formula & space group & theory & result \\
\hline
VRuCoCd & P4mm, No. 99 & PET-OMat-S (machine-learned potential) & elastic constant C$_{44}$ 76.74 GPa; Hill-averaged Poisson ratio 0.315; polycrystalline longitudinal sound velocity 5.031 km/s; speed of sound (shear waves, polycrystal) 2.617 km/s; θ$_{D}$ from the mean sound velocity 358.1 K \\
In$_{5}$Ga$_{2}$N$_{7}$ & R3m, No. 160 & MACE-MPA-0 (machine-learned potential) & elastic constant C$_{44}$ 45.47 GPa; Hill-averaged Poisson ratio 0.308; Vickers hardness (empirical model) 7.990 GPa; polycrystalline longitudinal sound velocity 5.436 km/s; speed of sound (shear waves, polycrystal) 2.861 km/s; θ$_{D}$ from the mean sound velocity 387.1 K \\